First-principles data

Formula  Space group  Case  Theory  Lattice parameter a [Å]  c-axis lattice parameter [Å]  Density [g/cc]  Average distance from each atom to its closest neighbor [Å]  Shortest Al–neighbor distance in the first coordination shell [Å]  Maximum distance from Al to its first-shell neighbors [Å]
Al8Ir  I4/mmm  -2.25% biaxial strain in the (110) plane  r2SCAN  8.334  3.831  5.097  2.683  2.665  2.884